Calculated properties

LC-ωPBE-D3(BJ)/SMD//B3LYP-D4 gives HF-induced Si–C bond rupture in Si(CH2SiH3)(OH)2-CH2SiH3 (a molecular model of SiC or SiCO) in aqueous media (extra explicit H2O: 3, etchant: 1 mol/L, mechanism: dissociative) (remark: this method missed its lab check) a free energy of the pre-reaction complex with respect to the isolated reactants at 25 °C of 21.5 kJ/mol, a Gibbs energy of the first transition state relative to the separated reactants (Si-C breaks and H transfer, 25 °C) of 147.6 kJ/mol, a Gibbs energy of the first intermediate relative to the separated reactants (with the bond broken and nothing in its place, 25 °C) of 118.5 kJ/mol, a free energy of the second transition state (2 hydrogen transfers) with respect to the isolated reactants at 25 °C of 134.6 kJ/mol, a ΔG(separated reactants → intermediate 2) at 25 °C (bond cleavage with no replacement) of 134.3 kJ/mol and a G(product complex) − G(separated reactants) at 25 °C of -77.4 kJ/mol.
LC-ωPBE-D3(BJ)/SMD//B3LYP-D4 gives the aqueous cleavage of the Si-O bond of Si(OSiH3)2(SiH3)-OSiH3 (a cluster model of silicon's native oxide) by F⁻ (3 further explicit waters, etchant at 1 mol/L, associative path) (remark: this method missed its lab check) a free energy of the pre-reaction complex with respect to the isolated reactants at 25 °C of 45.5 kJ/mol, a Gibbs free energy change for forming the intermediate adduct from the separated reactants at 25 °C of 39.4 kJ/mol, a relative free energy of TS2 at 25 °C (Si-O cleavage, separated reactants taken as zero) of 79.2 kJ/mol and a G(product complex) − G(separated reactants) at 25 °C of 50.5 kJ/mol.
PBE0-D3(BJ)/SMD//B3LYP-D4 gives the oxidative attack of HO2⁻ on the Si–Si bond of the Si(OH)3–SiH3 cluster model of Si in water (with 3 extra water molecules treated explicitly, 1 mol L⁻¹ etchant, oxidation via a multistep mechanism) (remark: this method missed its lab check) a free energy of the pre-reaction complex with respect to the isolated reactants at 25 °C of -15.0 kJ/mol, a G_rel of the 1st TS (forming Si–O bond, 25 °C, zero at separated reactants) of 19.3 kJ/mol, a Gibbs free energy change for forming the intermediate adduct from the separated reactants at 25 °C of 6.9 kJ/mol, a ΔG‡ of TS2 for Si–O formation with Si–Si cleavage, O–O cleavage and H transfer at 25 °C, measured from the separated reactants of 14.0 kJ/mol and a G(product complex) − G(separated reactants) at 25 °C of -540.5 kJ/mol.
PBE0-D3(BJ)/SMD//B3LYP-D4 predicts that H2O2-mediated oxidation of the Si–Si bond of Si(GeH3)(SiH3)(OH)-SiH3 (a molecular model of SiGe) in water (with 3 extra water molecules treated explicitly, 1 mol L⁻¹ etchant, oxidation via a multistep mechanism) (remark: this method missed its lab check) has a free energy of the pre-reaction complex with respect to the isolated reactants at 25 °C of 13.5 kJ/mol, a Gibbs free energy change for forming the intermediate adduct from the separated reactants at 25 °C of 73.1 kJ/mol, a Gibbs energy at 25 °C of the 2nd TS (forming bond Si–O, breaking bonds Si–Si and O–O, 2 hydrogen transfers) minus that of the separated reactants of 91.1 kJ/mol and a G(product complex) − G(separated reactants) at 25 °C of -478.0 kJ/mol.
ωB97M-V/SMD//B3LYP-D4 predicts that Si–N bond cleavage in the silicon nitride cluster model Si(OH)3-N(SiH3)2 by HF with HCl in aqueous solution (3 additional explicit water molecules, 1 M preassociated etchant, associative pathway) (remark: this method missed its lab check) has a free energy of the pre-reaction complex with respect to the isolated reactants at 25 °C of 17.0 kJ/mol, a ΔG‡(TS1) vs. separated reactants (Si–F formation + H transfer, 25 °C) of 50.0 kJ/mol, a Gibbs free energy change for forming the intermediate adduct from the separated reactants at 25 °C of -2.2 kJ/mol, a relative free energy of TS2 at 25 °C (Si-N cleavage, separated reactants taken as zero) of -2.1 kJ/mol and a G(product complex) − G(separated reactants) at 25 °C of -44.2 kJ/mol.
ωB97M-V/SMD//B3LYP-D4 predicts that the aqueous cleavage of the Si-N bond of Si(OH)3-NHSi(OH)3 (a cluster model of silicon nitride) by water (helped by H3PO4) (3 further explicit waters, etchant at 1 mol/L, associative path) (remark: this method missed its lab check) has a free energy of the pre-reaction complex with respect to the isolated reactants at 25 °C of 21.8 kJ/mol, a G_rel of the 1st TS (forming Si–O bond, 25 °C, zero at separated reactants) of 45.1 kJ/mol, a Gibbs free energy change for forming the intermediate adduct from the separated reactants at 25 °C of 24.9 kJ/mol and a G(product complex) − G(separated reactants) at 25 °C of -38.9 kJ/mol.
ωB97M-V/SMD//B3LYP-D4 predicts that aqueous-phase silicon–nitrogen bond hydrolysis assisted by HF in silicon nitride modeled as the SiF3-NHSiH3 cluster (3 additional explicit water molecules, 1 M etchant, associative mechanism) (remark: this method missed its lab check) has a free energy of the pre-reaction complex with respect to the isolated reactants at 25 °C of 30.3 kJ/mol, a Gibbs energy change from the separated reactants to the first intermediate (adduct) at 25 °C of 22.8 kJ/mol, a free energy of the second transition state (4 hydrogen transfers) with respect to the isolated reactants at 25 °C of 26.6 kJ/mol, a ΔG of the second intermediate vs. separated reactants (adduct, 25 °C) of -9.9 kJ/mol and a G(product complex) − G(separated reactants) at 25 °C of -38.6 kJ/mol.
ωB97M-V/C-PCM//B3LYP-D4 gives the aqueous cleavage of the In-O bond of In(OH)2(H2O)-OZn(OH)(H2O)2 (a cluster model of an oxide of In, Ga, Zn or Sn, such as IGZO or ITO) by H3PO4 (3 further explicit waters, etchant at 1 mol/L, a path on which the metal first binds the new group) (remark: this method missed its lab check; includes the metal's uptake of water; the metal may hold too few waters; forms with a further bridge, which can be much lower, were left out) a free energy of the pre-reaction complex with respect to the isolated reactants at 25 °C of -26.9 kJ/mol, a G_rel of the 1st TS (forming In–O bond, 25 °C, zero at separated reactants) of -19.0 kJ/mol, a free energy of intermediate 1 (bond not yet cleaved, new ligand other than water bound to the metal) at 25 °C with respect to the separated reactants of -72.2 kJ/mol, a G_rel of intermediate 2 after coordination of a new non-water ligand to the metal and before bond cleavage (25 °C, reference: separated reactants) of -42.6 kJ/mol, a Gibbs free energy change from the isolated reactants to transition state 3 (indium–oxygen bond scission) at 25 °C of -33.1 kJ/mol and a G(product complex) − G(separated reactants) at 25 °C of -45.5 kJ/mol.
PBE0-D3(BJ)/SMD//B3LYP-D4 predicts that aqueous Si-N bond scission in Si(NH2)3-NHSi(OH)3 (a cluster representing silicon nitride) by HF in the presence of H3O⁺ (3 additional explicit water molecules, 1 M preassociated etchant, associative pathway) (remark: this method missed its lab check) has a free energy of the pre-reaction complex with respect to the isolated reactants at 25 °C of -38.9 kJ/mol, a G_rel of the 1st TS (forming Si–F bond, 25 °C, zero at separated reactants) of -23.0 kJ/mol, a Gibbs energy change from the separated reactants to the first intermediate (adduct) at 25 °C of -116.5 kJ/mol, a Gibbs free energy of TS2 (Si–O bond formation) relative to the separated reactants at 25 °C of -60.8 kJ/mol, a ΔG of the second intermediate vs. separated reactants (adduct, 25 °C) of -74.7 kJ/mol and a ΔG(separated reactants → adduct IM3) at 25 °C of -91.4 kJ/mol.
ωB97M-V/C-PCM//B3LYP-D4 predicts that Si–Sn bond oxidation in SiH3-SnH3 (SiGeSn model cluster) by aqueous HO2⁻ (with 3 extra water molecules treated explicitly, 1 mol L⁻¹ etchant, oxidation via a multistep mechanism) (remark: this method missed its lab check) has a free energy of the pre-reaction complex with respect to the isolated reactants at 25 °C of 27.4 kJ/mol, a G_rel of the 1st TS (forming Si–O bond, 25 °C, zero at separated reactants) of 26.5 kJ/mol, a Gibbs free energy change for forming the intermediate adduct from the separated reactants at 25 °C of 9.4 kJ/mol, a Gibbs free energy change from the free reactants to the second transition state (Sn–O bond forms as the Si–Sn and O–O bonds break and hydrogen is transferred) at 25 °C of 30.3 kJ/mol and a G(product complex) − G(separated reactants) at 25 °C of -404.4 kJ/mol.
LC-ωPBE-D3(BJ)/SMD//B3LYP-D4 predicts that the cleavage of the Ga–N bond by HF in water for the Ga(OH)2(H2O)-NHGa(OH)2(H2O) cluster model of GaN (microsolvated by 3 extra waters, 1 mol/L etchant, metal binds the entering ligand first) (remark: this method missed its lab check; includes the metal's uptake of water; the metal may hold too few waters; forms with a further bridge, which can be much lower, were left out) has a free energy of the pre-reaction complex with respect to the isolated reactants at 25 °C of -8.7 kJ/mol, a ΔG‡(TS1) vs. separated reactants (Ga–F formation + H transfer, 25 °C) of 13.7 kJ/mol, a ΔG of the intermediate vs. separated reactants (bond intact, new ligand other than H2O on the metal, 25 °C) of -22.4 kJ/mol, a relative free energy of TS2 at 25 °C (Ga-N cleavage, separated reactants taken as zero) of 29.8 kJ/mol and a G(product complex) − G(separated reactants) at 25 °C of -38.4 kJ/mol.
r2SCAN-D4/SMD//B3LYP-D4 predicts that the attack of Cl⁻(aq) that cleaves the Al–O linkage in Al(OH)2(H2O)–OSi(OH)3 (a molecular model of aluminum silicate) (microsolvated by 3 extra waters, 1 mol/L etchant, metal binds the entering ligand first) (remark: this method missed its lab check; includes the metal's uptake of water; the metal may hold too few waters; forms with a further bridge, which can be much lower, were left out) has a free energy of the pre-reaction complex with respect to the isolated reactants at 25 °C of -33.4 kJ/mol, a ΔG‡(TS1) vs. separated reactants (Al–Cl formation + H transfer, 25 °C) of 14.5 kJ/mol, a ΔG of the intermediate vs. separated reactants (bond intact, new ligand other than H2O on the metal, 25 °C) of 8.8 kJ/mol, a relative free energy of TS2 at 25 °C (Al-O cleavage, separated reactants taken as zero) of 25.9 kJ/mol and a G(product complex) − G(separated reactants) at 25 °C of 0.2 kJ/mol.